DFT results

Calculations on Pt2Ca3P4 in C2/m with r²SCAN yield a nearest-neighbour P–P distance of 2.24 angstrom, a shortest Pt–P distance of 2.30 angstrom, a shortest Ca–Pt distance of 3.05 angstrom and a shortest Ca–P distance of 3.06 angstrom.
With r²SCAN, we obtain for CuCo8Sc3 in R3m a nearest-neighbour Co–Co distance of 2.38 angstrom, a shortest Sc–Co distance of 2.70 angstrom and a shortest Co–Cu distance of 2.73 angstrom.
Calculations on Np2RbCl11 in Ibam with r2SCAN+U yield a shortest Np–Cl distance of 2.47 angstrom and a shortest Rb–Cl distance of 3.48 angstrom.
Calculations on VN3H9F3 in P21/c with r2SCAN+U+rVV10 yield a shortest N–H distance of 1.02 angstrom, a shortest H–F distance of 1.86 angstrom and a shortest V–F distance of 1.90 angstrom.